HfGe2TiO8 [Imm2]; HSE12; calculated smallest valence-to-conduction band gap at the same k-point 3.970 eV
Fe2CuAl3 [P4/mmm]; PET-OMat-S (machine-learned potential); formation energy from the elements -0.3 eV per atom
W3VSi2C6 [P3m1], under an applied pressure of 2.5 GPa; HSE06 hybrid DFT; near-Fermi-level density of states (DOS, window half-width ≈ 0.4 eV) 0.351 states/eV per atom
CsRbCa2Bi2 [P4mm]; PET-MAD-S 1.6 (machine-learned potential) (remark: without LO-TO splitting); top zone-centre optical mode 183 cm^-1